DFT results

crystal & case & method & d$_{min}$(In_ads···O_surf), nonbonded [Å] & largest change in In-C bond length on adsorption [Å] \\
\hline
InCp adsorbed on hydroxylated α-Al2O3(0001), with 15.3 bridging OH per nm² & non-dissociative adsorption, θ = 0.73 nm⁻² & r2SCAN+rVV10 & 2.78 & 0.110 \\